According to r²SCAN+rVV10, IrMgAs₂Se₆ (space group C2/m, No. 12) has an E_form of -0.38 eV atom⁻¹.
At the r²SCAN+rVV10 level, OsTi₂Te₄ (space group Cm, No. 8) (remark: the magnetic order is undecided) shows a magnetic moment of 0.00 μB/atom.
At the DD-r²SCANH with spin-orbit coupling level, VAg₃O₄ (space group R3m, No. 160) shows a lowest direct band-to-band transition energy minus band gap in DD-r2SCANH of 0.78 eV.
At the r²SCAN+DMFT at 600 K with a fixed double counting level, GaZnMn₆Nb₄ (space group P3̄m1, No. 164) (double counting: fixed, bands: r2scan, kelvin: 600) shows a magnetic-ion share of the DMFT DOS at the gap edge where that share is smaller (0 if gapless or if a wide band sets the gap) of 0.00 %.
According to r2SCAN, OsWC (space group P6₃mc, No. 186) has a ρ_calc of 18.18 g/cm^3, a crystal binding energy relative to isolated atoms of 7.80 eV atom⁻¹ and a Fermi-level density of states of 0.242 per eV per atom.
According to PBEsol+DMFT at 600 K with J = 0.6 eV and a fixed double counting, paramagnetic, Pd₁₂Co₄S₇ (space group I4̄3m, No. 217) (j: 0.6, double counting: fixed, bands: pbesol, kelvin: 600) has a DMFT bandgap Eg in the PM phase of 0.0 eV, a m*/m_DFT from DMFT of 2.49, a γ per formula unit (DMFT) of 50.6 mJ/(mol K²), a maximum persistent local magnetic moment along one axis in the paramagnetic state (DMFT) of 1.17 Bohr magnetons and a largest DMFT instantaneous on-site magnetic moment (z component) of 1.69 Bohr magnetons.
At the r2SCAN level, AuPtAgO₂ (space group P2/m, No. 10) shows a decomposition energy ΔEd (compound minus competing phases) of 39 meV per atom and a Fermi-level density of states of 0.27 per eV per atom.
According to r2SCAN, Al₂Pt₂Ba (space group I4/mmm, No. 139) has an incompressibility of 55 GPa.
According to r2SCAN, the (001) surface of Mn2GaBi (space group P4/nmm) has a work function of 4.50 eV.
At the r2SCAN level, NiW₃ (space group Pm3̄n, No. 223) shows a cell volume per atom of 14.6 Å³/atom.
At the r²SCAN+rVV10 level, Rh₃MnSb₄ (space group Aem2, No. 39) shows a ρ_calc of 9.19 g/cm^3, a crystal binding energy relative to isolated atoms of 4.44 eV atom⁻¹ and a Fermi-level density of states of 0.446 per eV per atom.
According to r²SCAN+U, the (101̄4) surface plane of FeNi₂SbO₆ (space group R3, No. 146) (remark: may be polar) has a surface energy σ of 1.53 J/m^2.
At the r2SCAN level, ZrAu₂PtO₅ (space group P4mm, No. 99) shows a cell volume per atom of 15.8 Å³/atom.
According to r²SCAN+rVV10, MoO₂F₂ (space group P6₃, No. 173) has a rigidity modulus of 13 GPa and a Young's modulus (Y) of 31 GPa.
According to PBEsol+DMFT at 600 K with U = 4.4 eV, SrTiSi4N7 (space group P63mc) (u: 4.4, double counting: following, bands: pbesol, kelvin: 600) has a magnetic-ion share of the DMFT DOS at the gap edge where that share is smaller (0 if gapless or if a wide band sets the gap) of 80 %.
At the r²SCAN+rVV10 level, the (101̄3) surface plane of As₂Te₃ (space group P3₁, No. 144) shows a surface energy σ of 0.32 J/m^2.